Compound; Space group; System; Theory; Remark; Result
monoclinic Cs₂RbKF₄; P2/m; using the Cs₂RbTlF₄ cell parameters; HSE12s; -; wavenumber of the lowest-lying optical phonon at the Brillouin zone centre (negative if imaginary) 43.91 1/cm
orthorhombic ordered Zr₀.₅Ti₀.₅Ni₃; Cmmm; -; PET-OMat-S (machine-learned potential); -; "polycrystalline shear modulus in the Voigt-Reuss-Hill approximation 74.04 GPa; Young's modulus (Voigt–Reuss–Hill average) 194.8 GPa; maximum phonon frequency at Γ (simulation cell) 255.4 1/cm; ΔE_mix vs. I4/mmm TiNi₃ and I4/mmm ZrNi₃ 10.90 meV/atom; Voigt-Reuss-Hill Poisson ratio ν_VRH 0.316; aggregate compressional wave velocity V_P 5.795 km s⁻¹"
B19 MoIr; -; -1% (001) biaxial strain; vdW-DF2; without LO-TO splitting; top zone-centre optical mode 198 1/cm
rhombohedral RbPtF₆; R3̄m; -; r2SCAN+D3(BJ)+SOC; -; formation enthalpy -2.0 eV atom⁻¹
Al4P3N; P-43m; -; WC; -; "hole effective mass m_h* harmonically averaged over directions 0.398 mₑ; polycrystalline shear modulus in the Voigt-Reuss-Hill approximation 55.02 GPa; Young's modulus (Voigt–Reuss–Hill average) 140.3 GPa; maximum phonon frequency at Γ (simulation cell) 514.5 1/cm; ΔE_mix vs. F4̄3m AlP and F4̄3m AlN 168.8 meV/atom; Voigt-Reuss-Hill Poisson ratio ν_VRH 0.275"
tetragonal NbAg₄; I4/m; -; PBEsol+DMFT; -; "largest long-lived d-shell local moment in the paramagnetic state 0.879 Bohr magnetons; largest unscreened (instantaneous) d-shell local moment 2.037 Bohr magnetons; m*/m_band 1.534"
trigonal calcium perrhenate; P3̄m1; -; LDA+U; doubtful: it relaxed to a cell whose proportions differ from the given one's by over 8%; "hole effective mass m_h* harmonically averaged over directions 2.865 mₑ; polycrystalline shear modulus in the Voigt-Reuss-Hill approximation 21.57 GPa; Young's modulus (Voigt–Reuss–Hill average) 55.81 GPa; elastic tensor component C11 112.2 GPa; elastic tensor component C12 41.33 GPa"
tetragonal Cs₂CdCl₂Br₂; I4/mmm; -; PBEsol; -; static dielectric constant ε_0 8
monoclinic Ag₂InAlS₂Se₂; C2; -; PBEsol+D3; -; theoretical energy band gap 0.8 eV
trigonal GaAlNP; P3m1; -; PBEsol; -; bulk modulus B 115 GPa
orthorhombic BaSr₂CaSe₄; Cmmm; +0.75% (010) biaxial strain; TPSSh; -; theoretical energy band gap 2.7 eV
monoclinic La₄AsPBr₄; C2/m; -; vdW-DF3-opt1; -; V/N 31 Å³ per atom
monoclinic CsBeAs; C2/m; -; PET-MAD-S 1.6 (machine-learned potential); -; bulk modulus B 25 GPa
rhombohedral Sb₂Se₂Te; R3̄m; +1.5% [112̄0]/[0001] shear strain; r2SCAN+rVV10; -; theoretical lowest direct bandgap 0.551 eV
Al4N3P; P-43m; at 4 GPa; revPBE0; doubtful; theoretical lowest direct bandgap 1.405 eV
monoclinic Co₂NiSi₃P₆; C2; at a pressure of 8 GPa; PBEsol+DMFT; -; "largest long-lived d-shell local moment in the paramagnetic state 0.256 Bohr magnetons; largest unscreened (instantaneous) d-shell local moment 1.388 Bohr magnetons; m*/m_band 1.341"
monoclinic SrMgPO₄F; C2/c; -; PBEsol; -; "wavenumber of the lowest-lying optical phonon at the Brillouin zone centre (negative if imaginary) 46.27 1/cm; average ε_∞ 2.773; orientationally averaged refractive index in the long-wavelength limit 1.665"
LaSc2InN4; I4/mmm; -; r2SCAN; -; V/N 14 Å³ per atom
tetragonal AgRh₄Ti₅; P4/mmm; -; r2SCAN; -; V/N 15 Å³ per atom
ZrRuCoAl; F-43m; -; PET-OMat-S (machine-learned potential); -; "aggregate compressional wave velocity V_P 6.127 km s⁻¹; S-wave velocity of the polycrystalline material 3.335 km s⁻¹; Debye temperature from elastic constants 451.7 K"
trigonal AsSeCl; P3m1; -; HSE06+D3; without LO-TO splitting; top zone-centre optical mode 289 1/cm
rhombohedral CdGaSbS; R3m; -; PBEsol; -; wavenumber of the lowest-lying optical phonon at the Brillouin zone centre (negative if imaginary) 42.97 1/cm
monoclinic bismuth selenobromide; P2₁/m; +3.38% [010]/[100] shear strain; HSE06+D3; -; wavenumber of the lowest-lying optical phonon at the Brillouin zone centre (negative if imaginary) 31.65 1/cm
tetragonal Co₄Al₃Ge; P4/mmm; -; HSE06; "doubtful; without LO-TO splitting"; top zone-centre optical mode 354 1/cm